Simulation summary

Task: estimate the r2SCAN+rVV10 result for a shorted capacitor of polar (Pca21) Hf0.5Zr0.5O2 (001) between O-ended RuO2(100) electrodes (8 cation planes thick, ordered alloy, rutile RuO2 strained to fit the film, abrupt single-domain model, polarization counted from cubic fluorite, with 1/2 N added for each outermost cation at its top interface, polarized away from the top interface, at the interface that the polarization points away from) (remark: not checked against measurements; the film reconstructed here).
Answer: surface density of contacts between the film's Hf and the electrode's Ru 6.3 per nm², minimum distance between Hf in the film and Ru in the electrode 3.17 Å and avg. contact length, film Hf to electrode Ru 3.45 Å